MS2 run on GaSb finished: calculated band gap = 0.4 eV; vs experimental value: band gap = 0.67 eV (298 K)
PBE run on PtS2, 2D sheet, two layers, turned 180°, S over S finished: ionization energy = 6.0 eV
MACE-MPA-0 (machine-learned potential) run on Sb3AlAs2P2 (space group Pmm2, no. 25), 1 + 1 superlattice finished: elastic Debye temperature = 181.5 K
PBE+D3(BJ) run on BiSbSe3, 2D sheet, two layers, turned 180°, Se over Se finished: binding energy of the two layers = 0.220 J/m²